Calculated properties

TaW4MoAs6 in P3m1, +1.6% uniaxial strain along [0001] by GGA-PBEsol -> volume 17.1 Å³/atom